Relaxed structures from a DFT study of these cases:
- In in place of one Ni atom 1.4 Å below the Al-terminated NiAl(100) surface
- In in place of one Ni atom 4.3 Å below the Al-terminated NiAl(100) surface

They can include metastable forms, forms that only their symmetry keeps from distorting, and reference structures, such as a clean host or a free molecule. Many lattices were held, and may come from another functional. Learned potentials proposed many of the starting structures, and made any amorphous part.

A slab (40 Al, 1 In and 31 Ni atoms), relaxed in rev-vdW-DF2 with the first 24 atoms held:
72
Lattice="8.1419 0 0 0 8.1419 0 0 0 25" pbc="T T F"
Al 2.035 0 5.5
Al 6.106 0 5.5
Al 0 2.035 5.5
Al 4.071 2.035 5.5
Al 2.035 4.071 5.5
Al 6.106 4.071 5.5
Al 0 6.106 5.5
Al 4.071 6.106 5.5
Ni 0 0 6.939
Ni 4.071 0 6.939
Ni 2.035 2.035 6.939
Ni 6.106 2.035 6.939
Ni 0 4.071 6.939
Ni 4.071 4.071 6.939
Ni 2.035 6.106 6.939
Ni 6.106 6.106 6.939
Al 2.035 0 8.379
Al 6.106 0 8.379
Al 0 2.035 8.379
Al 4.071 2.035 8.379
Al 2.035 4.071 8.379
Al 6.106 4.071 8.379
Al 0 6.106 8.379
Al 4.071 6.106 8.379
Ni 4.071 0 9.847
Ni 2.04 2.031 9.829
Ni 6.103 2.033 9.827
Ni 0 4.071 9.832
Ni 2.039 6.109 9.827
Ni 6.102 6.111 9.828
Ni 0 0 9.852
Ni 4.071 4.07 9.852
Al 0.002 2.031 11.243
Al 2.04 4.068 11.243
Al 6.102 4.072 11.242
Al 8.141 6.111 11.242
Al 6.103 0.001 11.261
Al 4.072 2.031 11.262
Al 4.07 6.109 11.261
Al 2.04 8.141 11.262
Ni 0 4.072 12.619
Ni 0 0.001 12.669
Ni 2.02 2.051 12.689
Ni 6.128 2.056 12.681
Ni 4.07 4.071 12.669
Ni 2.015 6.085 12.68
Ni 6.122 6.091 12.684
Ni 4.073 8.139 12.691
Al 6.094 0.006 14.12
Al 4.082 2.018 14.117
Al -0.001 2.087 14.136
Al 1.984 4.072 14.137
Al 6.156 4.074 14.134
Al 4.065 6.118 14.121
Al 8.139 6.058 14.134
Al 2.052 8.131 14.117
Ni 0.004 0 15.328
Ni 4.072 4.066 15.328
Ni 4.074 8.139 15.533
Ni 2.016 2.056 15.641
Ni 6.159 2.098 15.695
Ni 1.972 6.054 15.699
Ni 6.137 6.076 15.667
In 8.114 4.104 16.617
Al 2.137 0.001 16.984
Al 6.013 0.011 16.978
Al 4.073 1.934 16.984
Al 4.061 6.201 16.979
Al 0.019 1.479 17.255
Al 2.596 4.052 17.259
Al 5.5 4.077 17.307
Al 8.136 6.717 17.311

A slab (40 Al, 1 In and 31 Ni atoms), relaxed in rev-vdW-DF2 with the first 24 atoms held:
72
Lattice="8.1419 0 0 0 8.1419 0 0 0 25" pbc="T T F"
Al 2.035 0 5.5
Al 6.106 0 5.5
Al 0 2.035 5.5
Al 4.071 2.035 5.5
Al 2.035 4.071 5.5
Al 6.106 4.071 5.5
Al 0 6.106 5.5
Al 4.071 6.106 5.5
Ni 0 0 6.939
Ni 4.071 0 6.939
Ni 2.035 2.035 6.939
Ni 6.106 2.035 6.939
Ni 0 4.071 6.939
Ni 4.071 4.071 6.939
Ni 2.035 6.106 6.939
Ni 6.106 6.106 6.939
Al 2.035 0 8.379
Al 6.106 0 8.379
Al 0 2.035 8.379
Al 4.071 2.035 8.379
Al 2.035 4.071 8.379
Al 6.106 4.071 8.379
Al 0 6.106 8.379
Al 4.071 6.106 8.379
Ni 0 0 9.825
Ni 2.033 2.038 9.838
Ni 6.109 2.038 9.838
Ni 0 4.071 9.829
Ni 4.071 4.071 9.826
Ni 2.033 6.104 9.838
Ni 6.109 6.104 9.838
Ni 4.071 0 9.85
Al 2.029 0 11.262
Al 6.113 0 11.262
Al 0 2.035 11.262
Al 4.071 2.042 11.262
Al 2.036 4.071 11.262
Al 6.106 4.071 11.262
Al 0 6.107 11.262
Al 4.071 6.1 11.262
Ni 4.072 0 12.648
Ni 0 0 12.684
Ni 2.017 2.054 12.693
Ni 6.125 2.054 12.693
Ni 0 4.071 12.7
Ni 4.071 4.071 12.684
Ni 2.017 6.088 12.693
Ni 6.125 6.088 12.693
Al 2.012 0 14.109
Al 6.131 0 14.109
Al 4.071 2.059 14.109
Al 4.071 6.082 14.109
Al 0 2.054 14.177
Al 2.016 4.071 14.177
Al 6.126 4.071 14.177
Al 0.001 6.087 14.177
Ni 4.072 0 15.476
Ni 2.074 1.997 15.586
Ni 6.069 1.997 15.586
Ni 2.074 6.144 15.587
Ni 6.069 6.144 15.587
Ni 4.071 4.071 15.731
Ni 0.001 8.141 15.732
Al 2.084 0 16.989
Al 6.059 0 16.989
Al 4.071 1.987 16.989
Al 0.001 2.115 16.982
Al 1.956 4.07 16.983
Al 6.187 4.07 16.982
Al 0.001 6.025 16.984
Al 4.072 6.154 16.989
In -0.001 4.066 19.118

A slab (40 Al, 1 In and 31 Ni atoms), relaxed in rev-vdW-DF2 with the first 24 atoms held:
72
Lattice="8.1419 0 0 0 8.1419 0 0 0 25" pbc="T T F"
Al 2.035 0 5.5
Al 6.106 0 5.5
Al 0 2.035 5.5
Al 4.071 2.035 5.5
Al 2.035 4.071 5.5
Al 6.106 4.071 5.5
Al 0 6.106 5.5
Al 4.071 6.106 5.5
Ni 0 0 6.939
Ni 4.071 0 6.939
Ni 2.035 2.035 6.939
Ni 6.106 2.035 6.939
Ni 0 4.071 6.939
Ni 4.071 4.071 6.939
Ni 2.035 6.106 6.939
Ni 6.106 6.106 6.939
Al 2.035 0 8.379
Al 6.106 0 8.379
Al 0 2.035 8.379
Al 4.071 2.035 8.379
Al 2.035 4.071 8.379
Al 6.106 4.071 8.379
Al 0 6.106 8.379
Al 4.071 6.106 8.379
Ni 4.071 0 9.791
Ni 2.044 2.043 9.848
Ni 6.098 2.043 9.848
Ni 0 4.071 9.791
Ni 2.044 6.098 9.848
Ni 6.098 6.098 9.848
Ni 0 0 9.875
Ni 4.071 4.071 9.866
Al 2.145 0 11.202
Al 5.997 0 11.202
Al 0 2.145 11.202
Al 0 5.997 11.202
Al 4.071 2.049 11.306
Al 2.049 4.071 11.306
Al 6.093 4.071 11.306
Al 4.071 6.093 11.306
Ni 4.071 0 12.709
Ni 0 4.07 12.709
Ni 4.071 4.071 12.744
In 0 0 12.842
Ni 2.015 2.014 12.765
Ni 6.127 2.014 12.765
Ni 2.014 6.127 12.765
Ni 6.127 6.127 12.765
Al 4.071 2.044 14.218
Al 2.044 4.071 14.217
Al 6.098 4.07 14.217
Al 4.071 6.098 14.217
Al 2.249 0 14.358
Al 5.893 0 14.358
Al 0 2.248 14.358
Al 0 5.893 14.358
Ni 0.001 8.141 15.53
Ni 4.071 4.071 15.629
Ni 2.042 2.042 15.75
Ni 6.1 2.042 15.749
Ni 2.042 6.1 15.748
Ni 6.099 6.099 15.749
Ni 4.071 0.001 16.029
Ni -0.001 4.07 16.028
Al 4.071 2.102 17.135
Al 2.1 4.072 17.133
Al 6.041 4.07 17.134
Al 4.071 6.041 17.133
Al 1.947 -0.001 17.154
Al 6.196 -0.001 17.153
Al 0 1.945 17.153
Al 0 6.195 17.153
